Crystal  Space group  Case  Functional  V/N [Å³ per atom]
ordered Mg2Sn0.5Si0.5O4  F-43m  (001) in-plane biaxial strain of +1.5%  MACE-MPA-0 (machine-learned potential)  11.0